At the r2SCAN meta-GGA level, Be3Ni [Fm-3m, cubic] shows a net magnetic moment of 0.00 μB per atom.
At the r2SCAN meta-GGA level, Zr8C5O4 [Immm] shows a net magnetic moment of 0.00 μB per atom.
At the r2SCAN meta-GGA level, antiferroelectric orthorhombic HfPbO3 shows a net magnetic moment of 0.00 μB per atom.
According to r2SCAN meta-GGA, Al2Si2O7 [C2/m, monoclinic] has a net magnetic moment of 0.00 μB per atom.